Ag₃CuS₂ (#88), hole-type charge carriers / r²SCAN + SOC (remark: The undoped crystal's own electrons and holes change the coefficient by 10 μV/K or more up to 10¹⁸ per cm³ at 900 K, and the second set's often at heavier doping and lower temperature too. Those values hang on the gap, and on giving electrons and holes the same relaxation time. r2SCAN usually makes a gap too narrow. HSE06 gives these bands a gap of 1.94 eV) / absolute Seebeck coefficient S(T = 600 K) at doping level N = 1e+18 cm⁻³ 763 μV K⁻¹ / absolute Seebeck coefficient S(T = 600 K) at doping level N = 1e+19 cm⁻³ 565 μV K⁻¹ / absolute Seebeck coefficient S(T = 600 K) at doping level N = 1e+20 cm⁻³ 366 μV K⁻¹ / absolute Seebeck coefficient S(T = 600 K) at doping level N = 1e+21 cm⁻³ 170 μV K⁻¹
stillwellite-type strontium boroarsenate, hole-type charge carriers / r²SCAN + SOC / absolute Seebeck coefficient S(T = 600 K) at doping level N = 1e+18 cm⁻³ 729 μV K⁻¹ / absolute Seebeck coefficient S(T = 600 K) at doping level N = 1e+19 cm⁻³ 530 μV K⁻¹ / absolute Seebeck coefficient S(T = 600 K) at doping level N = 1e+20 cm⁻³ 331 μV K⁻¹ / absolute Seebeck coefficient S(T = 600 K) at doping level N = 1e+21 cm⁻³ 122 μV K⁻¹
RuAl₂ (#70), conduction electrons / HSE06 + SOC / absolute Seebeck coefficient S(T = 600 K) at doping level N = 1e+18 cm⁻³ -493 μV K⁻¹ / absolute Seebeck coefficient S(T = 600 K) at doping level N = 1e+19 cm⁻³ -522 μV K⁻¹ / absolute Seebeck coefficient S(T = 600 K) at doping level N = 1e+20 cm⁻³ -331 μV K⁻¹ / absolute Seebeck coefficient S(T = 600 K) at doping level N = 1e+21 cm⁻³ -164 μV K⁻¹
Ba₃(PSe₄)(PO₄) (#2), hole-type charge carriers / HSE06 + SOC / absolute Seebeck coefficient S(T = 600 K) at doping level N = 1e+18 cm⁻³ 576 μV K⁻¹ / absolute Seebeck coefficient S(T = 600 K) at doping level N = 1e+19 cm⁻³ 378 μV K⁻¹ / absolute Seebeck coefficient S(T = 600 K) at doping level N = 1e+20 cm⁻³ 182 μV K⁻¹ / absolute Seebeck coefficient S(T = 600 K) at doping level N = 1e+21 cm⁻³ 48 μV K⁻¹
MgHg₂S₃ (#44), conduction electrons / HSE06 + SOC / absolute Seebeck coefficient S(T = 600 K) at doping level N = 1e+18 cm⁻³ -351 μV K⁻¹ / absolute Seebeck coefficient S(T = 600 K) at doping level N = 1e+19 cm⁻³ -169 μV K⁻¹ / absolute Seebeck coefficient S(T = 600 K) at doping level N = 1e+20 cm⁻³ -53 μV K⁻¹
Na₂SrMg(PO₄)₂ (#15), conduction electrons / HSE06 + SOC / absolute Seebeck coefficient S(T = 600 K) at doping level N = 1e+18 cm⁻³ -486 μV K⁻¹ / absolute Seebeck coefficient S(T = 600 K) at doping level N = 1e+19 cm⁻³ -290 μV K⁻¹ / absolute Seebeck coefficient S(T = 600 K) at doping level N = 1e+20 cm⁻³ -119 μV K⁻¹
KDyS2 (R-3m), electrons / r²SCAN + SOC / absolute Seebeck coefficient S(T = 600 K) at doping level N = 1e+18 cm⁻³ -626 μV K⁻¹ / absolute Seebeck coefficient S(T = 600 K) at doping level N = 1e+19 cm⁻³ -429 μV K⁻¹ / absolute Seebeck coefficient S(T = 600 K) at doping level N = 1e+20 cm⁻³ -236 μV K⁻¹ / absolute Seebeck coefficient S(T = 600 K) at doping level N = 1e+21 cm⁻³ -84 μV K⁻¹
silicon carbide (#186), hole-type charge carriers / r²SCAN + SOC / absolute Seebeck coefficient S(T = 600 K) at doping level N = 1e+21 cm⁻³ 121 μV K⁻¹
zirconia (#137), conduction electrons / HSE06 + SOC / absolute Seebeck coefficient S(T = 600 K) at doping level N = 1e+18 cm⁻³ -578 μV K⁻¹ / absolute Seebeck coefficient S(T = 600 K) at doping level N = 1e+19 cm⁻³ -381 μV K⁻¹ / absolute Seebeck coefficient S(T = 600 K) at doping level N = 1e+20 cm⁻³ -195 μV K⁻¹ / absolute Seebeck coefficient S(T = 600 K) at doping level N = 1e+21 cm⁻³ -92 μV K⁻¹
ScIrGe (#62), hole-type charge carriers / HSE06 + SOC / absolute Seebeck coefficient S(T = 600 K) at doping level N = 1e+18 cm⁻³ 22 μV K⁻¹ / absolute Seebeck coefficient S(T = 600 K) at doping level N = 1e+19 cm⁻³ 24 μV K⁻¹ / absolute Seebeck coefficient S(T = 600 K) at doping level N = 1e+20 cm⁻³ 43 μV K⁻¹ / absolute Seebeck coefficient S(T = 600 K) at doping level N = 1e+21 cm⁻³ 65 μV K⁻¹
ordered Ga₀.₅Al₀.₅Sb (#122), conduction electrons / HSE06 + SOC / absolute Seebeck coefficient S(T = 600 K) at doping level N = 1e+18 cm⁻³ -586 μV K⁻¹ / absolute Seebeck coefficient S(T = 600 K) at doping level N = 1e+19 cm⁻³ -390 μV K⁻¹ / absolute Seebeck coefficient S(T = 600 K) at doping level N = 1e+20 cm⁻³ -213 μV K⁻¹ / absolute Seebeck coefficient S(T = 600 K) at doping level N = 1e+21 cm⁻³ -87 μV K⁻¹
ordered SrHf₀.₇₅Ti₀.₂₅O₃ (#2), hole-type charge carriers / HSE06 + SOC / absolute Seebeck coefficient S(T = 600 K) at doping level N = 1e+18 cm⁻³ 822 μV K⁻¹ / absolute Seebeck coefficient S(T = 600 K) at doping level N = 1e+19 cm⁻³ 624 μV K⁻¹ / absolute Seebeck coefficient S(T = 600 K) at doping level N = 1e+20 cm⁻³ 426 μV K⁻¹ / absolute Seebeck coefficient S(T = 600 K) at doping level N = 1e+21 cm⁻³ 233 μV K⁻¹
Rh2O3(II)-type alumina, conduction electrons / HSE06 + SOC / absolute Seebeck coefficient S(T = 600 K) at doping level N = 1e+18 cm⁻³ -456 μV K⁻¹ / absolute Seebeck coefficient S(T = 600 K) at doping level N = 1e+19 cm⁻³ -262 μV K⁻¹ / absolute Seebeck coefficient S(T = 600 K) at doping level N = 1e+20 cm⁻³ -98 μV K⁻¹
ZnSnF₄ (#2), hole-type charge carriers / r²SCAN + SOC / absolute Seebeck coefficient S(T = 600 K) at doping level N = 1e+18 cm⁻³ 690 μV K⁻¹ / absolute Seebeck coefficient S(T = 600 K) at doping level N = 1e+19 cm⁻³ 492 μV K⁻¹ / absolute Seebeck coefficient S(T = 600 K) at doping level N = 1e+20 cm⁻³ 295 μV K⁻¹ / absolute Seebeck coefficient S(T = 600 K) at doping level N = 1e+21 cm⁻³ 111 μV K⁻¹
Ba₂SrAl₂As₄ (#12), conduction electrons / r²SCAN + SOC (remark: The undoped crystal's own electrons and holes change the coefficient by 10 μV/K or more up to 10¹⁸ per cm³ at 600 K and up to 10¹⁹ at 900 K, and the second set's often at heavier doping and lower temperature too. Those values hang on the gap, and on giving electrons and holes the same relaxation time. r2SCAN usually makes a gap too narrow. HSE06 gives these bands a gap of 0.76 eV) / absolute Seebeck coefficient S(T = 600 K) at doping level N = 1e+18 cm⁻³ -438 μV K⁻¹ / absolute Seebeck coefficient S(T = 600 K) at doping level N = 1e+19 cm⁻³ -303 μV K⁻¹ / absolute Seebeck coefficient S(T = 600 K) at doping level N = 1e+20 cm⁻³ -136 μV K⁻¹
thallium indium disulfide-III, conduction electrons / r²SCAN + SOC (remark: The undoped crystal's own electrons and holes change the coefficient by 10 μV/K or more up to 10¹⁸ per cm³ at 600 K and up to 10¹⁹ at 900 K, and the second set's often at heavier doping and lower temperature too. Those values hang on the gap, and on giving electrons and holes the same relaxation time. r2SCAN usually makes a gap too narrow. HSE06 gives these bands a gap of 0.82 eV) / absolute Seebeck coefficient S(T = 600 K) at doping level N = 1e+18 cm⁻³ -437 μV K⁻¹ / absolute Seebeck coefficient S(T = 600 K) at doping level N = 1e+19 cm⁻³ -308 μV K⁻¹ / absolute Seebeck coefficient S(T = 600 K) at doping level N = 1e+20 cm⁻³ -131 μV K⁻¹